First-principles data

crystal & case & functional & remark & log10 of the rate constant of the forward reaction in s⁻¹ at 200 °C & log10 of the rate constant of the forward reaction in s⁻¹ at 300 °C & log10 of the rate constant of the forward reaction in s⁻¹ at 400 °C & log10 γ (reaction probability per gas-phase collision with the surface, no blocking by the layer, 300 °C) \\
\hline
surface reaction IrCl(CO)$_3$_ads → Ir(CO)$_3$_ads + Cl_ads on Ir(111) with 5.8 × 10¹⁴ cm⁻² of preadsorbed CO & 1.03 nm² cell & harmonic transition-state theory on r²SCAN+rVV10//rev-vdW-DF2 & the same calculation in rev-vdW-DF2 missed its lab check on clean surfaces' barriers; the layer rearranges into a higher form than its reference, and a lower one may exist; may be too fast, as any rise to the separated fragments isn't counted & 9.9 & 10.4 & 10.8 & 0.0 \\